Formula  Space group  Case  Functional  Shortest Hf–Se bond length, q = 0 [angstrom]  Displacement of Hf from the lattice site in charge state 0 [angstrom]
Mg1 Se4 Zn3  P-43m  Hf_Zn, alloy with an ordered atomic arrangement  DFT-r2SCAN  2.54  0.42